DFT results

hexagonal diamond Sn (P63/mmc) by r2SCAN → ε2^inter(3 eV) 21, ε2^inter(5 eV) 6.7